Simulation summary

Crystal, Symmetry, Case, experiment, Method, Computed E_gap [eV]
Ti4Ni4In2SbP, I-4, -, -, HSE06, 0.61
gamma-InSe, -, "-2.4% uniaxial strain along [11-20], other dimensions held", "unstrained InSe (γ, R3m): band gap 1.29 eV", r2SCANh, 1.44
RbYSe2, R3m, on the lattice of KYSe2, -, HSE06, 2.94
KTlI2, R3m, -, -, DD-r2SCANH, 4.64
CrB4, Immm, +0.8% biaxial strain in the (001) plane, -, vdW-DF3-opt1, 0.00
S, Cmme, at 8 GPa, S (Fddd) at ambient pressure: band gap 2.5 eV, HSE06+D3, 0.97
Pb2SnSTe2, P3m1, at 3 GPa, -, HSE06, 0.58
Zr2AsPTeSe, Cm, -, -, MS-B86bl, 0.00
ZnTe, P6422, -2.4% biaxial strain in the (11-20) plane, unstrained ZnTe (F-43m): band gap 2.26 eV (298 K), BEEF-vdW, 0.19
CaZn7O8, P3m1, +0.75% biaxial strain in the (10-10) plane, -, PBE0, 3.47
CdZn2HgSeTe3, Cm, +1% biaxial strain in the (001) plane, -, HSE06, 1.14
Zn3Te2O, Cmc21, -, -, HSE06, 1.46
ScNaO2, R-3m, -, -, HSE06, 3.30
NbRhPtPd, I-4m2, on the lattice of NbRhPtCu, -, HSE06, 0.00
CaIn2SnO6, R3, "+1.5% biaxial strain in the (10-10) plane, other dimensions held", -, r2SCAN, 2.20
MoHfTaC3, Imm2, -, -, HSEsol, 0.00